Simulation summary

Li2TeI6, neutral antisite Li on the Te sublattice in a sheet, 63-atom cell, μ_i = μ_i(pure element) by LDA (remark: doubtful: it includes the strain energy of another functional's geometry) -> defect formation enthalpy ΔH_f 0.76 eV
NbPdSi [Pnma, No. 62] by vdW-DF2 -> electronic DOS in a window of about ±0.4 eV centered on the Fermi energy 0.570 states/eV per atom
Mo3Al2C [P4_132, No. 213], O dopant on a C site, 1 of 4 replaced by LDA -> electronic DOS in a window of about ±0.4 eV centered on the Fermi energy 0.698 states/eV per atom
Sc2Ge(001) surface [P4/nmm, No. 129], t_film = 7.4 Å by r2SCAN+rVV10 -> electronic DOS in a window of about ±0.2 eV centered on the Fermi energy 0.376 states/eV per atom
NbNiB [P-62m, No. 189], Ti dopant on a Nb site, 1 of 9 replaced by SevenNet-0 (machine-learned potential) -> substitution energy E_sub -0.59 eV
SbP3 [R3m, No. 160] by BEEF-vdW -> electronic DOS in a window of about ±0.4 eV centered on the Fermi energy 0.198 states/eV per atom
Ge4Si5C3 [P3m1, No. 156], neutral Si monovacancy (site 2 of 5), cell size N_atoms = 48 by HSE06 -> electronic DOS in a window of about ±0.4 eV centered on the Fermi energy 0.127 states/eV per atom
PtPd2Au [C2/m], (11-20) surface, 4.2 Å film by vdW-DF2 (remark: doubtful: it includes the strain energy of another functional's geometry) -> surface energy σ 1.18 J/m2
NaAgCdSe2(11-20) surface [P3m1, No. 156], t_film = 6.5 Å by HSE06 -> EA 3.38 eV
HfZrS2Se2 [P2_1/m, No. 11], ultrathin sheet, N = 4 layers by rVV10 -> calculated minimum direct band gap 0.712 eV
Ag3TeSeS2F [Cm, No. 8] by r2SCAN -> mass per unit volume 5.341 g/cc, average nearest-neighbor distance ⟨d_NN⟩ 2.362 Å, lattice parameter a 8.456 Å, cell length b 7.433 Å, c lattice constant 6.159 Å, cell angle beta (conventional cell) 99.89 °
SiGe3S4Se4 [P1, No. 1] by N12 (remark: doubtful: it includes the strain energy of another functional's geometry) -> enthalpy of formation -0.37 eV atom⁻¹
LaTiNbO6 [C2], S substituting for O (site 2 of 6), 1 in 24 by SOGGA (remark: doubtful: it includes the strain energy of another functional's geometry) -> substitution energy E_sub 3.32 eV
cesium scandium double molybdate [P-3m1, No. 164] by DD-RSH-CAM -> calculated widest band gap in the vicinity of the Fermi level 7.475 eV, calculated E_gap (HOMO-LUMO) 7.475 eV
Ni7GaP2 [I4/mmm, No. 139], neutral P monovacancy, 50-atom cell, μ_i = μ_i(pure element) by PBEsol -> defect formation enthalpy ΔH_f 3.41 eV
C14 Laves phase Na2Ba, neutral N in an interstitial position, cell size N_atoms = 36 by HSE06 -> electronic DOS in a window of about ±0.4 eV centered on the Fermi energy 0.679 states/eV per atom